Relaxed structures from a DFT study of Ba on Al's site in Al2SbAs (P-4m2)

They can include metastable forms and reference structures, such as a clean host or a free molecule. Learned potentials proposed many of the starting structures, and made any amorphous part.

A periodic cell (Al23As12BaSb12, charge -1), relaxed in r2SCAN+rVV10 with forces of up to 0.13 eV/Å left:
48
Lattice="-4.1789 -8.3578 -5.9181 4.1789 -8.3578 5.9181 -8.3578 4.1789 5.9181" pbc="T T T"
Ba -3.818 -6.302 -3.548
As -6.772 -6.255 -2.907
Al -6.432 -8.329 -1.651
Al -6.482 -4.177 -1.651
Al -2.103 -12.532 -1.639
Al -1.892 -8.438 -1.44
Al -1.926 -4.09 -1.446
Sb -4.241 -4.196 -0.158
Sb -4.218 -8.323 -0.139
Sb -8.474 -4.124 0.036
Al -4.256 -10.44 1.471
Al -4.201 -6.251 1.492
Al -4.076 -2.098 1.467
Al -0.035 -10.601 1.583
Al 0.004 -6.268 1.592
Al -8.348 -6.24 1.581
Al -8.194 -2.054 1.606
Al 0.095 -1.938 1.586
As -2.187 -10.463 2.868
As -6.295 -10.45 2.9
As -6.246 -6.254 2.909
As -2.133 -6.261 2.88
As -6.075 -2.101 2.892
As -2.048 -2.05 2.879
As 2.03 -10.517 2.955
As 2.063 -6.287 2.956
As -10.392 -6.219 2.986
As -9.401 -2.077 3.691
Al -2.169 -8.374 4.227
Al -2.119 -4.151 4.223
Al -6.35 -12.558 4.264
Al 2.041 -8.4 4.265
Al -6.332 -8.347 4.264
Al -6.251 -4.167 4.282
Al -6.278 -0.024 4.282
Sb -8.401 -8.42 5.824
Sb -0.077 -8.364 5.814
Sb -0.057 -4.189 5.826
Sb -4.233 -8.371 5.865
Sb -4.17 -4.18 5.881
Sb -4.231 -0.008 5.955
Sb -8.212 -4.274 6.068
Sb -8.235 0.091 6.065
Al -0.261 -6.283 7.413
Al -4.294 -6.285 7.461
Al -4.229 -2.11 7.502
As -2.253 -6.297 8.834
Sb -4.25 -4.136 11.721

A periodic cell (Al23As12BaSb12, charge +1), relaxed in r2SCAN+rVV10:
48
Lattice="-4.1789 -8.3578 -5.9181 4.1789 -8.3578 5.9181 -8.3578 4.1789 5.9181" pbc="T T T"
As -2.106 -10.374 -2.968
As -6.233 -6.278 -2.997
Al -2.163 -12.393 -1.581
Al -6.279 -8.281 -1.588
Al -2.126 -8.287 -1.585
Al -6.285 -4.263 -1.601
Al -2.113 -4.282 -1.633
Sb -8.353 -8.353 0.039
Sb -4.198 -8.361 0.037
Sb 0.004 -8.287 0.017
Sb -8.349 -4.153 0.028
Sb -4.169 -4.168 -0.03
Sb -0.005 -4.241 -0.002
Sb -4.181 -12.53 0.091
Ba 0.051 -14.627 0.467
Al -8.36 -6.25 1.586
Al -4.104 -6.231 1.554
Al -4.17 -2.119 1.597
Al -4.234 -10.419 1.665
Al -8.345 -2.106 1.694
Al -0.095 -10.304 1.847
Al 0.036 -6.255 1.757
Al -0.073 -2.229 1.849
As 2.06 -10.537 2.934
As -6.199 -6.181 2.874
As -10.441 -2.121 2.925
As -2.088 -6.256 3.035
As -6.229 -2.094 2.976
As -6.345 -10.444 3.082
As -2.189 -10.435 3.08
As 2.165 -6.255 3.131
As -2.165 -2.103 3.076
Al -6.169 -12.684 4.261
Al 2.043 -8.504 4.296
Al -6.176 -8.207 4.258
Al -6.234 -4.163 4.331
Al -6.233 -0.019 4.332
Al -2.109 -8.338 4.404
Al -2.102 -4.19 4.42
Sb -8.34 -7.452 5.597
Sb -8.329 3.275 5.598
Sb 0.023 -8.373 5.945
Sb -4.204 -8.382 5.98
Sb -4.201 -4.169 5.994
Al -4.2 -6.278 7.52
Al 0.065 -6.306 7.554
Al -4.193 -2.067 7.559
As -2.058 -6.358 8.795

A periodic cell (Al23As12BaSb12, atomic moments summing to 0.5 μB), relaxed in r2SCAN+rVV10 with forces of up to 0.14 eV/Å left:
48
Lattice="-4.1789 -8.3578 -5.9181 4.1789 -8.3578 5.9181 -8.3578 4.1789 5.9181" pbc="T T T"
As -2.144 -10.353 -2.974
As -6.297 -6.273 -2.934
Al -2.198 -12.443 -1.653
Al -6.293 -8.294 -1.557
Al -6.307 -4.239 -1.567
Al -2.057 -4.235 -1.57
Al -2.069 -8.309 -1.535
Sb -4.185 -8.353 0.035
Sb -4.168 -4.161 -0.02
Sb -4.178 -12.543 0.064
Sb -8.359 -8.343 0.068
Sb 0.012 -8.32 0.098
Sb 0.004 -4.215 0.091
Sb -8.368 -4.149 0.064
Ba 0.099 -14.619 0.697
Al -4.209 -10.43 1.634
Al -8.369 -6.246 1.634
Al -4.108 -6.224 1.564
Al -4.172 -2.113 1.618
Al -0.088 -10.429 1.734
Al 0.012 -6.264 1.708
Al -8.32 -2.095 1.721
Al -0.072 -2.106 1.732
As 2.037 -10.552 2.914
As -6.189 -6.192 2.896
As -6.304 -10.451 3.03
As -2.164 -10.458 3.046
As -2.088 -6.263 3.031
As -10.356 -2.103 3.036
As -6.218 -2.091 3.019
As 2.12 -6.265 3.06
As -2.14 -2.074 3.052
Al 1.999 -8.463 4.226
Al -6.173 -8.263 4.244
Al -6.164 -12.637 4.25
Al -2.109 -8.357 4.383
Al -6.26 -4.178 4.372
Al -2.097 -4.177 4.39
Al -6.262 -0.004 4.378
Sb -8.373 -7.53 5.436
Sb -8.367 3.355 5.434
Sb 0.021 -8.385 5.932
Sb -4.199 -8.389 5.98
Sb -4.185 -4.173 5.987
Al -4.197 -6.283 7.535
Al 0.047 -6.317 7.542
Al -4.194 -2.076 7.558
As -2.05 -6.351 8.813

A periodic cell (Al23As12BaSb12, atomic moments summing to 0.5 μB), relaxed in r2SCAN+rVV10 with forces of up to 0.21 eV/Å left:
48
Lattice="-4.1789 -8.3578 -5.9181 4.1789 -8.3578 5.9181 -8.3578 4.1789 5.9181" pbc="T T T"
Ba -3.639 -6.922 -4.003
As -6.464 -6.189 -2.934
Al -2.08 -12.502 -1.614
Al -6.359 -8.242 -1.593
Al -6.403 -4.141 -1.604
Al -2.069 -4.085 -1.511
Al -1.892 -8.38 -1.361
Sb -4.186 -8.297 -0.055
Sb -4.242 -4.159 -0.05
Sb -8.377 -8.31 0.062
Sb 0.038 -4.168 0.055
Sb -8.444 -4.09 0.073
Al -4.206 -10.412 1.535
Al -4.063 -2.074 1.542
Al -0.046 -10.679 1.574
Al 0.005 -6.313 1.602
Al -8.319 -6.208 1.62
Al -4.167 -6.228 1.564
Al 0.078 -2.152 1.717
Al -8.143 -2.015 1.663
As 2.034 -10.522 2.884
As -6.267 -10.412 2.935
As -2.139 -10.435 2.924
As -2.092 -6.234 2.936
As -10.372 -6.164 3.021
As -6.224 -6.231 2.959
As -6.06 -2.067 2.973
As -2.041 -2.01 2.973
As -9.604 -2.038 3.585
Al 1.942 -8.383 4.145
Al -6.223 -12.541 4.215
Al -6.3 -8.319 4.316
Al -2.114 -8.342 4.28
Al -6.215 -4.156 4.326
Al -2.074 -4.137 4.296
Al -6.238 0.023 4.319
Sb -8.439 3.566 5.471
Sb -8.382 -8.528 5.855
Sb -4.185 -8.353 5.903
Sb -0.013 -8.349 5.867
Sb -4.138 -4.159 5.924
Sb 0.001 -4.152 5.879
Sb -8.189 -4.322 6.081
Al -4.2 -6.27 7.49
Al -0.039 -6.259 7.455
Al -4.18 -2.073 7.509
As -2.089 -6.295 8.807
As -6.269 -2.051 8.854

A periodic cell (Al23As12BaSb12, atomic moments summing to 0.5 μB), relaxed in r2SCAN+rVV10 with forces of up to 0.11 eV/Å left:
48
Lattice="-4.1789 -8.3578 -5.9181 4.1789 -8.3578 5.9181 -8.3578 4.1789 5.9181" pbc="T T T"
Ba -3.803 -6.869 -4.043
As -6.537 -6.2 -2.881
Al -2.095 -12.491 -1.64
Al -6.367 -8.264 -1.574
Al -6.401 -4.146 -1.587
Al -2.039 -4.092 -1.496
Al -1.915 -8.354 -1.413
Sb -4.185 -8.3 -0.058
Sb -4.232 -4.172 -0.05
Sb -8.384 -8.352 0.078
Sb -8.435 -4.099 0.084
Al -4.199 -10.416 1.529
Al -4.078 -2.087 1.549
Al -0.053 -10.645 1.563
Al -0.009 -6.285 1.596
Al -8.329 -6.227 1.615
Al -4.168 -6.233 1.567
Al 0.061 -2.103 1.691
Al -8.182 -2.025 1.665
As 2.022 -10.541 2.871
As -6.259 -10.418 2.92
As -2.136 -10.446 2.924
As -6.226 -6.237 2.948
As -2.094 -6.235 2.943
As 2.066 -6.239 2.942
As -10.393 -6.153 2.996
As -6.086 -2.076 2.963
As -2.051 -2.009 2.97
As -9.717 -2.026 3.495
Al 1.932 -8.402 4.129
Al -6.189 -12.531 4.206
Al -2.103 -8.352 4.276
Al -6.279 -8.331 4.296
Al -6.228 -4.167 4.321
Al -2.075 -4.14 4.297
Al -6.23 0.017 4.308
Sb -8.374 -8.471 5.817
Sb -4.178 -8.368 5.895
Sb -0.008 -8.359 5.877
Sb -4.148 -4.169 5.921
Sb 0.007 -4.164 5.882
Sb -8.296 0.039 5.981
Sb -8.217 -4.28 6.06
Al -4.218 -6.283 7.482
Al -0.065 -6.268 7.462
Al -4.201 -2.104 7.533
As -2.116 -6.296 8.802
Sb -4.246 -4.775 11.341

A periodic cell (Al23As12BaSb12, charge -1), relaxed in r2SCAN+rVV10 with forces of up to 0.13 eV/Å left:
48
Lattice="-4.1789 -8.3578 -5.9181 4.1789 -8.3578 5.9181 -8.3578 4.1789 5.9181" pbc="T T T"
Ba -4.317 -6.383 -3.55
As -7.174 -6.272 -2.433
Al -2.032 -12.517 -1.644
Al -6.426 -4.097 -1.583
Al -6.42 -8.441 -1.542
Al -1.887 -8.367 -1.525
Al -1.94 -4.138 -1.526
Sb -4.161 -8.331 -0.12
Sb -4.183 -4.195 -0.127
Sb -8.441 -4.089 0.061
Al -0.003 -10.559 1.533
Al -4.206 -10.444 1.485
Al -4.172 -6.258 1.512
Al -4.065 -2.096 1.498
Al 0.13 -1.978 1.535
Al 0.036 -6.256 1.573
Al -8.311 -6.237 1.568
Al -8.171 -2.015 1.597
As -6.255 -10.458 2.889
As 2.037 -10.513 2.925
As -2.127 -10.444 2.864
As -6.221 -6.265 2.917
As -2.085 -6.254 2.879
As -6.079 -2.085 2.906
As -2.003 -2.067 2.878
As 2.07 -6.297 2.975
As -10.369 -6.209 2.962
As -9.801 -2.057 3.311
Al -6.259 -12.579 4.223
Al -2.091 -8.353 4.228
Al -2.061 -4.165 4.243
Al -6.275 -8.37 4.266
Al 2.098 -8.426 4.256
Al -6.22 -4.165 4.269
Al -6.241 0.01 4.266
Sb -8.334 -8.422 5.839
Sb -4.163 -8.357 5.84
Sb 0.001 -8.373 5.827
Sb 0.02 -4.193 5.84
Sb -4.143 -4.175 5.868
Sb -8.219 -4.228 6.003
Sb -4.249 -0.057 6.012
Sb -8.249 0.061 5.988
Al -4.293 -6.281 7.438
Al -0.177 -6.29 7.42
Al -4.224 -2.15 7.543
As -2.237 -6.297 8.774
Sb -4.158 -4.167 11.668

A periodic cell (Al23As12BaSb12, charge -1), relaxed in r2SCAN+rVV10 with forces of up to 0.12 eV/Å left:
48
Lattice="-4.1789 -8.3578 -5.9181 4.1789 -8.3578 5.9181 -8.3578 4.1789 5.9181" pbc="T T T"
As -2.187 -10.417 -3.023
As -6.652 -6.394 -2.776
Al -2.145 -12.544 -1.678
Al -2.013 -8.415 -1.568
Al -1.951 -4.258 -1.55
Al -6.35 -8.44 -1.521
Al -6.419 -4.293 -1.52
Sb -4.159 -4.208 -0.108
Sb -0.057 -16.494 -0.038
Sb -4.158 -8.391 -0.036
Sb -8.373 -8.414 0.128
Sb -8.419 -4.216 0.117
Sb 0.052 -4.01 0.081
Al -4.064 -6.261 1.499
Al -0.05 -1.839 1.542
Al -4.181 -10.482 1.558
Al -0.013 -10.249 1.603
Al 0.042 -6.109 1.628
Al -4.13 -2.145 1.563
Ba -0.051 -13.672 1.693
Al -8.33 -6.312 1.718
Al -8.208 -2.13 1.683
As 2.054 -10.548 2.947
As -6.093 -6.281 2.878
As -6.233 -10.535 2.962
As -2.111 -10.548 2.952
As -2.047 -6.301 2.955
As 2.091 -6.324 2.981
As -6.132 -2.128 2.998
As -2.085 -2.12 2.962
As -10.126 -2.162 3.11
Al -6.164 -8.403 4.232
Al -2.091 -8.422 4.299
Al 2.084 -8.432 4.309
Al -6.217 -4.24 4.322
Al -2.062 -4.217 4.316
Al -6.314 -12.604 4.37
Al -6.239 -0.039 4.375
Sb -8.324 -7.375 5.197
Sb -4.16 -8.44 5.938
Sb -0.016 -8.405 5.903
Sb 0.019 -4.255 5.938
Sb -4.144 -4.223 5.938
Sb -8.304 -3.99 5.961
Al -4.232 -6.326 7.505
Al -0.162 -6.344 7.55
Al -4.18 -2.16 7.572
As -2.203 -6.33 8.912

A periodic cell (Al47As24BaSb24, charge -1), relaxed in r2SCAN+rVV10 with forces of up to 0.10 eV/Å left:
96
Lattice="0 8.3578 11.8363 8.3578 -12.5367 0 8.3578 12.5367 0" pbc="T T T"
Sb 8.379 -4.165 0.033
Sb 8.375 0.015 0.033
Sb 8.373 8.347 0.008
Al 8.364 -6.323 1.53
Al 8.366 10.482 1.547
Al 4.203 -2.075 1.595
Al 8.372 -2.077 1.62
Al 12.543 -2.082 1.589
Al 4.349 2.093 1.614
Al 8.418 2.109 1.591
Al 12.396 2.09 1.567
Al 4.197 6.259 1.585
Al 8.369 6.257 1.589
Al 12.543 6.264 1.578
Ba 0.322 2.081 2.368
As 6.276 -6.28 2.938
As 10.458 -6.269 2.941
As 6.28 -2.083 2.979
As 10.465 -2.082 2.976
As 6.414 2.093 2.951
As 10.402 2.092 2.981
As 6.282 6.266 2.958
As 10.459 6.265 2.955
As 6.275 10.46 2.951
As 10.463 10.451 2.95
As 14.137 2.089 3.18
As 3.086 2.094 3.655
Al 6.273 -4.195 4.316
Al 10.463 -4.185 4.321
Al 6.301 0.016 4.339
Al 10.463 0.005 4.345
Al 6.298 4.172 4.321
Al 10.455 4.181 4.328
Al 14.509 4.196 4.349
Al 6.271 8.367 4.311
Al 10.459 8.359 4.313
Al 2.268 -0.093 4.449
Al 14.508 -0.011 4.362
Al 2.266 4.281 4.441
Sb 8.365 -8.378 5.831
Sb 8.367 12.562 5.845
Sb 8.368 -4.18 5.909
Sb 8.382 -0.008 5.945
Sb 8.374 4.189 5.929
Sb 12.543 8.348 5.919
Sb 4.194 8.362 5.926
Sb 8.364 8.36 5.905
Sb 12.499 -0.04 6.012
Sb 12.491 4.222 5.985
Sb 4.309 4.273 6.044
Sb 4.302 -0.081 6.063
Al 8.372 -6.292 7.475
Al 8.374 -2.106 7.536
Al 4.207 2.108 7.522
Al 8.376 2.097 7.528
Al 12.553 2.104 7.522
Al 8.368 6.281 7.524
Al 8.367 10.466 7.477
Al 8.377 14.636 7.478
Al 4.256 6.334 7.603
Al 12.513 6.287 7.551
Al 4.158 10.415 7.57
Al 12.597 10.372 7.603
As 14.633 6.241 8.846
As 6.312 -2.135 8.931
As 10.443 -2.117 8.916
As 6.28 2.109 8.887
As 10.475 2.107 8.878
As 2.108 6.253 8.854
As 6.327 6.312 8.948
As 10.434 6.284 8.904
As 10.443 10.448 8.87
As 6.291 10.456 8.873
As 6.297 14.63 8.863
As 10.454 14.641 8.854
Al 6.288 0.007 10.233
Al 10.43 0.016 10.236
Al 2.097 4.183 10.234
Al 14.648 4.175 10.235
Al 14.656 8.297 10.248
Al 10.43 8.365 10.249
Al 6.274 12.546 10.234
Al 10.452 12.555 10.214
Al 6.299 4.187 10.264
Al 10.452 4.183 10.253
Al 2.052 8.313 10.251
Al 6.293 8.396 10.285
Sb 8.346 -4.165 11.793
Sb 8.354 -0.044 11.771
Sb 4.19 4.189 11.833
Sb 12.556 4.179 11.832
Sb 4.17 8.372 11.835
Sb 12.534 8.353 11.814
Sb 4.181 12.524 11.827
Sb 8.372 12.539 11.815
Sb 12.534 12.538 11.809

A periodic cell (Al47As24BaSb24, charge +1), relaxed in r2SCAN+rVV10 with forces of up to 0.11 eV/Å left:
96
Lattice="0 8.3578 11.8363 8.3578 -12.5367 0 8.3578 12.5367 0" pbc="T T T"
Sb 4.167 -4.19 0.014
Sb 12.525 -4.192 0.013
Sb 8.344 -4.093 0.006
Sb 4.163 -0.003 0.037
Sb 12.535 -0.003 0.038
Sb 8.345 4.17 0.019
Sb 8.346 8.269 0.007
Sb 4.16 4.147 0.052
Sb 12.533 4.147 0.053
Ba 8.364 -10.463 0.543
Al 4.169 -2.109 1.614
Al 12.522 -2.11 1.614
Al 8.35 2.072 1.605
Al 4.165 6.266 1.614
Al 12.527 6.267 1.613
Al 8.345 -2.032 1.659
Al 4.191 2.065 1.69
Al 12.511 2.065 1.689
Al 8.345 6.211 1.67
Al 8.348 -6.074 1.809
Al 8.347 10.249 1.834
As 2.115 2.05 2.941
As 14.594 2.053 2.929
As 6.226 -6.263 3.026
As 10.469 -6.265 3.032
As 6.249 -2.097 2.991
As 10.441 -2.096 2.992
As 6.302 2.06 2.975
As 10.398 2.061 2.975
As 6.243 6.266 2.994
As 10.449 6.267 2.994
As 6.215 10.428 3.037
As 10.479 10.428 3.039
Al 2.1 0.037 4.346
Al 14.596 0.041 4.34
Al 2.083 4.098 4.293
Al 14.62 4.098 4.285
Al 6.271 4.151 4.319
Al 10.428 4.152 4.319
Al 6.243 -4.17 4.377
Al 10.446 -4.169 4.378
Al 6.256 -0.011 4.359
Al 10.438 -0.01 4.36
Al 6.237 8.341 4.388
Al 10.452 8.34 4.389
Sb 4.17 4.172 5.869
Sb 8.35 4.191 5.919
Sb 12.534 4.169 5.866
Sb 8.347 12.523 5.917
Sb 8.35 16.668 5.887
Sb 8.344 -4.182 5.953
Sb 4.179 -0.037 5.962
Sb 8.346 -0.023 5.951
Sb 12.52 -0.036 5.96
Sb 4.155 8.368 5.986
Sb 8.343 8.351 5.952
Sb 12.534 8.367 5.987
Al 8.348 -6.321 7.471
Al 4.12 2.106 7.466
Al 8.347 2.099 7.493
Al 12.575 2.105 7.466
Al 4.219 6.219 7.478
Al 12.477 6.218 7.476
Al 8.348 6.261 7.536
Al 8.348 10.452 7.531
Al 8.347 14.604 7.517
Al 8.346 -2.1 7.552
Al 4.155 10.446 7.595
Al 12.539 10.446 7.596
As 6.211 2.157 8.797
As 10.483 2.159 8.798
As 2.121 6.161 8.79
As 14.575 6.166 8.789
As 6.261 6.268 8.889
As 10.434 6.269 8.889
As 6.262 10.442 8.915
As 10.432 10.444 8.917
As 6.262 14.599 8.882
As 10.432 14.598 8.882
As 6.308 -2.104 8.984
As 10.385 -2.105 8.982
Al 6.17 0.113 10.187
Al 10.522 0.115 10.185
Al 2.094 4.134 10.243
Al 14.599 4.136 10.241
Al 6.241 4.192 10.244
Al 10.449 4.194 10.245
Al 2.166 8.206 10.173
Al 14.532 8.21 10.177
Al 6.247 8.348 10.259
Al 10.45 8.349 10.259
Al 6.245 12.529 10.27
Al 10.447 12.53 10.272
Sb 8.346 0.846 11.488
Sb 8.35 19.999 11.482
Sb 8.348 8.355 11.835

A periodic cell (Al47As24BaSb24, atomic moments summing to 0.5 μB), relaxed in r2SCAN+rVV10 with forces of up to 0.18 eV/Å left:
96
Lattice="0 8.3578 11.8363 8.3578 -12.5367 0 8.3578 12.5367 0" pbc="T T T"
Sb 8.352 -8.515 0.043
Sb 4.179 -4.165 0.012
Sb 8.368 -4.218 0.045
Sb 12.538 -4.176 0.008
Sb 4.144 0.045 0.043
Sb 8.348 -0.018 0.027
Sb 12.502 0.022 0.02
Sb 4.17 4.177 0.006
Al 8.355 -6.374 1.564
Al 4.191 -2.076 1.602
Al 8.361 -2.114 1.616
Al 12.527 -2.083 1.594
Al 8.412 2.072 1.6
Al 12.457 2.116 1.629
Al 8.355 6.2 1.615
Al 4.183 6.265 1.601
Al 12.536 6.264 1.594
Al 4.347 2.133 1.657
Al 8.341 10.291 1.651
Ba 0.376 1.344 1.877
As 6.266 -6.278 2.951
As 10.446 -6.259 2.951
As 6.269 -2.088 2.98
As 10.451 -2.084 2.979
As 6.404 2.087 2.985
As 10.414 2.088 2.988
As 14.392 2.129 3.045
As 6.269 6.272 2.971
As 10.445 6.277 2.963
As 6.252 10.49 2.983
As 10.455 10.503 2.98
As 2.767 2.147 3.465
Al 6.263 -4.197 4.318
Al 10.446 -4.183 4.324
Al 6.311 -0.001 4.345
Al 10.453 0.001 4.346
Al 6.289 4.178 4.337
Al 10.424 4.181 4.33
Al 14.56 4.185 4.333
Al 6.262 8.371 4.33
Al 10.434 8.372 4.327
Al 14.527 0.068 4.365
Al 2.166 4.288 4.428
Al 2.254 -0.022 4.51
Sb 8.353 -4.179 5.915
Sb 12.491 4.168 5.93
Sb 16.699 4.17 5.886
Sb 4.177 8.361 5.924
Sb 8.349 8.367 5.923
Sb 12.526 8.354 5.911
Sb 8.355 12.571 5.879
Sb 8.381 -0.004 5.957
Sb 12.503 -0.026 5.992
Sb 4.257 4.23 5.994
Sb 8.357 4.193 5.951
Sb 4.312 -0.055 6.061
Al 8.349 -6.282 7.487
Al 8.361 -2.109 7.532
Al 4.206 2.114 7.545
Al 8.363 2.099 7.545
Al 12.526 2.096 7.534
Al 12.447 6.245 7.478
Al 4.277 6.292 7.545
Al 8.353 6.285 7.541
Al 8.355 10.471 7.497
Al 8.365 14.641 7.507
Al 4.168 10.423 7.552
Al 12.569 10.385 7.587
As 2.138 6.23 8.806
As 14.55 6.213 8.78
As 6.292 -2.1 8.92
As 10.44 -2.083 8.903
As 6.278 2.101 8.915
As 10.454 2.096 8.902
As 6.303 6.303 8.95
As 10.424 6.278 8.907
As 10.435 10.45 8.88
As 6.275 10.457 8.885
As 6.274 14.623 8.871
As 10.451 14.629 8.869
Al 14.467 8.301 10.126
Al 2.115 4.179 10.226
Al 14.599 4.175 10.22
Al 2.154 8.324 10.151
Al 6.256 12.545 10.247
Al 10.453 12.546 10.235
Al 6.307 0.01 10.289
Al 10.394 0.019 10.283
Al 6.29 4.186 10.278
Al 10.434 4.18 10.262
Al 6.261 8.394 10.283
Al 10.416 8.365 10.251
Sb 8.291 20.175 11.327
Sb 8.36 12.501 11.821
Sb 12.53 12.536 11.831
Sb 8.358 16.618 11.808

A periodic cell (Al47As24BaSb24, charge -1), relaxed in r2SCAN+rVV10:
96
Lattice="0 8.3578 11.8363 8.3578 -12.5367 0 8.3578 12.5367 0" pbc="T T T"
Sb 4.184 -4.171 0.003
Sb 8.365 -4.168 0.043
Sb 12.552 -4.169 0.001
Sb 8.364 0.013 0.037
Sb 8.368 8.349 0.014
Al 8.377 -6.327 1.54
Al 8.382 10.485 1.549
Al 4.205 -2.074 1.591
Al 8.376 -2.076 1.622
Al 12.547 -2.073 1.59
Al 4.348 2.095 1.571
Al 8.35 2.107 1.595
Al 12.4 2.092 1.595
Al 4.2 6.265 1.582
Al 8.373 6.257 1.591
Al 12.546 6.263 1.583
Ba 8.193 -10.506 2.418
As 6.28 -6.264 2.944
As 10.467 -6.273 2.946
As 6.279 -2.078 2.979
As 10.468 -2.081 2.978
As 6.357 2.093 2.97
As 10.35 2.092 2.954
As 6.281 6.267 2.96
As 10.46 6.269 2.96
As 6.282 10.456 2.953
As 10.471 10.464 2.954
As 2.706 2.099 3.28
As 13.744 2.092 3.564
Al 6.277 -4.182 4.322
Al 10.465 -4.189 4.321
Al 6.287 0.014 4.341
Al 10.445 0.017 4.335
Al 6.284 4.176 4.325
Al 10.445 4.171 4.317
Al 6.28 8.362 4.316
Al 10.468 8.369 4.313
Al 14.475 -0.083 4.443
Al 2.253 -0.025 4.389
Al 2.238 4.22 4.376
Al 14.488 4.266 4.417
Sb 8.372 -8.37 5.844
Sb 8.37 -4.178 5.917
Sb 8.367 4.193 5.931
Sb 4.196 8.354 5.927
Sb 8.374 8.367 5.91
Sb 12.546 8.366 5.931
Sb 8.377 12.562 5.85
Sb 4.263 -0.043 6.03
Sb 8.367 -0.006 5.952
Sb 4.26 4.23 6.004
Sb 12.447 4.265 6.025
Sb 12.443 -0.07 6.059
Al 8.374 -6.288 7.481
Al 8.372 -2.105 7.539
Al 4.2 2.104 7.532
Al 8.374 2.102 7.529
Al 12.54 2.112 7.522
Al 8.373 6.285 7.52
Al 8.377 10.47 7.482
Al 8.371 14.637 7.48
Al 4.246 6.298 7.566
Al 12.486 6.325 7.589
Al 4.146 10.383 7.601
Al 12.591 10.41 7.581
As 14.627 6.247 8.848
As 6.303 -2.118 8.925
As 10.431 -2.127 8.935
As 6.279 2.104 8.891
As 10.465 2.109 8.891
As 2.116 6.244 8.851
As 6.319 6.293 8.921
As 10.41 6.303 8.941
As 6.297 10.451 8.875
As 10.451 10.454 8.878
As 6.291 14.641 8.856
As 10.447 14.632 8.868
Al 6.32 0.011 10.248
Al 10.44 0.009 10.245
Al 2.094 4.178 10.238
Al 14.643 4.183 10.235
Al 2.078 8.301 10.245
Al 14.676 8.304 10.238
Al 10.465 12.548 10.234
Al 6.286 12.556 10.218
Al 6.291 4.184 10.26
Al 10.443 4.186 10.266
Al 6.307 8.374 10.259
Al 10.436 8.386 10.275
Sb 8.377 -4.172 11.785
Sb 8.384 -0.063 11.808
Sb 4.194 8.362 11.819
Sb 12.562 8.371 11.823
Sb 4.203 12.54 11.815
Sb 8.369 12.54 11.821
Sb 12.559 12.531 11.825

A periodic cell (Al47As24BaSb24, charge -1), relaxed in r2SCAN+rVV10:
96
Lattice="0 8.3578 11.8363 8.3578 -12.5367 0 8.3578 12.5367 0" pbc="T T T"
Sb 8.347 -12.361 0.049
Sb 8.358 0.136 0.005
Sb 4.197 4.171 0.007
Sb 12.551 4.165 0.015
Sb 8.358 8.457 0.013
Al 8.37 -6.032 1.551
Al 4.191 -2.057 1.598
Al 12.535 -2.053 1.598
Al 8.364 -1.912 1.627
Al 4.308 2.086 1.63
Al 12.409 2.08 1.637
Al 8.356 2.198 1.603
Al 4.187 6.289 1.567
Al 8.364 6.346 1.571
Al 12.544 6.282 1.571
Al 8.354 10.586 1.558
Ba 8.319 -9.529 1.696
As 6.286 -6.297 2.932
As 10.447 -6.269 2.932
As 6.276 6.295 2.941
As 10.449 6.299 2.942
As 10.444 10.475 2.939
As 6.273 -2.055 2.979
As 10.451 -2.043 2.979
As 6.345 2.118 2.989
As 10.363 2.12 2.987
As 6.272 10.464 2.95
As 2.439 2.064 3.126
As 14.234 2.043 3.178
Al 6.283 -4.181 4.303
Al 10.439 -4.165 4.306
Al 2.151 -0.008 4.347
Al 2.199 4.178 4.347
Al 6.287 4.214 4.32
Al 10.422 4.215 4.318
Al 6.271 8.382 4.305
Al 10.441 8.393 4.297
Al 6.274 0.03 4.357
Al 10.445 0.035 4.361
Al 14.561 -0.034 4.372
Al 14.518 4.17 4.372
Sb 8.365 -8.362 5.85
Sb 8.359 -4.159 5.917
Sb 8.355 4.201 5.945
Sb 4.224 4.303 5.941
Sb 12.481 4.307 5.947
Sb 4.176 8.394 5.9
Sb 8.358 8.389 5.911
Sb 12.537 8.4 5.892
Sb 8.362 12.568 5.888
Sb 4.198 0.011 5.97
Sb 8.358 0.031 5.964
Sb 12.511 -0.006 5.992
Al 4.108 2.175 7.438
Al 12.621 2.175 7.44
Al 8.362 -6.277 7.477
Al 8.363 -2.076 7.532
Al 8.36 6.306 7.513
Al 8.365 10.489 7.496
Al 12.569 10.458 7.534
Al 8.374 14.65 7.492
Al 8.363 2.12 7.571
Al 4.2 6.351 7.551
Al 12.518 6.358 7.55
Al 4.152 10.445 7.55
As 6.151 2.152 8.785
As 10.568 2.153 8.78
As 6.278 -2.115 8.898
As 10.441 -2.13 8.907
As 2.086 6.28 8.869
As 6.285 6.32 8.896
As 10.43 6.32 8.896
As 14.63 6.284 8.861
As 6.273 10.476 8.87
As 10.453 10.471 8.867
As 6.301 14.669 8.863
As 10.438 14.659 8.876
Al 6.198 0.038 10.136
Al 10.547 0.025 10.136
Al 2.084 4.207 10.243
Al 6.266 4.198 10.22
Al 10.45 4.196 10.218
Al 14.636 4.211 10.238
Al 6.276 12.574 10.221
Al 10.471 12.563 10.229
Al 2.026 8.334 10.289
Al 14.681 8.339 10.275
Al 6.272 8.399 10.252
Al 10.445 8.398 10.254
Sb 8.379 0.952 11.145
Sb 4.185 4.207 11.834
Sb 12.533 4.215 11.832
Sb 8.358 4.419 11.83
Sb 4.175 8.382 11.832
Sb 12.54 8.381 11.831
Sb 8.368 12.62 11.817
